DFT results

## La6SbBi3As2 [C2, monoclinic]
vdW-DF2 results
remark: doubtful: it includes the strain energy of another functional's geometry
formation energy: -1.18 eV/atom

## ScGeTaO6 [P4_2nm, tetragonal]
PBEsol results
formation energy: -2.71 eV/atom

## Sn2SSe3 [Cm, monoclinic], two-dimensional structure, 1L
r²SCAN+D3(BJ) results
formation energy: -0.40 eV/atom

## WMoGe4 [P4/mmm, tetragonal]
r²SCAN+SOC results
remark: doubtful: it includes the strain energy of another functional's geometry
formation energy: 0.03 eV/atom

## A15 W3Si [Pm-3n]
r²SCAN results
formation energy: -0.05 eV/atom

## ScTaS4 [P2/m]
LDA results
remark: doubtful: it includes the strain energy of another functional's geometry
formation energy: -1.45 eV/atom

## Pt6Al5In3Si [R3, rhombohedral]
r²SCAN+SOC results
formation energy: -0.76 eV/atom

## YAlSi2 [P-3m1, trigonal]
r²SCAN results
formation energy: -0.49 eV/atom

## Cr2Nb2C3Si [P3m1, trigonal]
PBEsol results
remark: doubtful
formation energy: -0.26 eV/atom

## Ag4CuIn3 [P3m1, trigonal]
PBEsol results
formation energy: 0.06 eV/atom

## Ti3Pd4 [I4/mmm, tetragonal]
r²SCAN results
formation energy: -0.59 eV/atom

## BeHgZnTe3 [Imm2]
r²SCAN results
formation energy: -0.37 eV/atom

## V8Pd [I4/mmm, tetragonal]
PET-OMat-S (machine-learned potential) results
formation energy: -0.09 eV/atom

## MgCd3Hf4Pt6 [Pm]
HSE06 results
formation energy: -0.87 eV/atom

## Sr4RhAu [P4/mmm, tetragonal]
PET-OMat-S (machine-learned potential) results
formation energy: -0.35 eV/atom

## Mg3Au2In [P4/mmm]
r²SCAN+D4 results
remark: doubtful: it includes the strain energy of another functional's geometry
formation energy: -0.46 eV/atom

## Ta2Ru5Co [P4/mmm, tetragonal]
mBEEF results
remark: doubtful: it includes the strain energy of another functional's geometry
formation energy: -0.19 eV/atom

## Ca3Zn11 [Immm, orthorhombic]
r²SCAN results
formation energy: -0.27 eV/atom

## Cs3AgO [P6_3/mmc, hexagonal]
HSE06 results
formation energy: -0.58 eV/atom

## W2S3Te [Cm, monoclinic]
r²SCAN-L results
remark: doubtful: it includes the strain energy of another functional's geometry
formation energy: -0.67 eV/atom

## SnGe5Se3Te3 [Cm]
r²SCAN results
formation energy: -0.13 eV/atom

## Ba2Pt6SiAs [R-3m, rhombohedral]
MACE-MPA-0 (machine-learned potential) results
formation energy: -0.73 eV/atom

## HfZr3Nb2V2N8 [P1, triclinic]
r²SCAN results
formation energy: -1.54 eV/atom

## Nb2Co3Cu [Ama2]
vdW-DF2 results
remark: doubtful: it includes the strain energy of another functional's geometry
formation energy: -0.02 eV/atom

## ScMnGe [I4/mmm, tetragonal]
PET-OMat-S (machine-learned potential) results
formation energy: -0.57 eV/atom

## In2SSe2 [C2/m, monoclinic], two-dimensional structure, 1L
rVV10 results
formation energy: -0.43 eV/atom

## Ti2Pt6Cu3Ag [Cm, monoclinic]
r²SCAN+SOC results
formation energy: -0.54 eV/atom

## Ba3LaY3O9 [R3, rhombohedral]
r²SCAN results
formation energy: -3.48 eV/atom

## LaAg2Al2 [P4/nmm, tetragonal]
HSE06 results
remark: doubtful: it includes the strain energy of another functional's geometry
formation energy: -0.39 eV/atom

## Hf3NbRh12 [Im-3m, cubic]
PET-OMAD-S (machine-learned potential) results
formation energy: -0.70 eV/atom

## Lu2Sc4Al2N [I4/mmm]
PET-OMAD-S (machine-learned potential) results
formation energy: -0.68 eV/atom

## NiAl5 [P-3m1, trigonal]
HSE06 results
remark: doubtful: it includes the strain energy of another functional's geometry
formation energy: -0.16 eV/atom